DFT results

According to HLE17, TlPrTe2 [R-3m] has an electronic DOS in a window of about ±0.2 eV centered on the Fermi energy of 1.062 states/eV per atom, a mean Fermi velocity ⟨vF⟩ of 2.102 10⁵ m/s, a degree of spin polarisation around EF of 64.82 % and a largest on-site spin moment of 2.457 Bohr magnetons.

At the r²SCAN level, the (001) surface of HfTaSi [I4/mmm] (14.5 Å film) shows an electronic DOS in a window of about ±0.2 eV centered on the Fermi energy of 0.489 states/eV per atom.

According to r²SCAN, a (110)-oriented surface of AlYC [Cmcm] (9.7 Å thick layer) has an electronic DOS in a window of about ±0.2 eV centered on the Fermi energy of 0.491 states/eV per atom.

At the r²SCAN level, the (110) surface of Sn4BiTe5 [I4/m] (21.1 Å film) (remark: doubtful) shows an electronic DOS in a window of about ±0.2 eV centered on the Fermi energy of 0.429 states/eV per atom.